DFT results

RbHgSbCl₆ [P312] | r2SCAN+rVV10 | energy separation ΔE to the next valence band 0.73 eV
Ba₂ScWO₆ [R3̄m] | HSE06 | theoretical lowest direct bandgap 1.18 eV
Pd₂SbTe₂ [P6₃/mmc] | r2SCAN+rVV10 | ρλ product along the least favorable axis 16.4 ×10⁻¹⁶ Ω m²
NaPdO(AsO₄) [C2/c] | r2SCAN | N(EF) 0.21 per eV per atom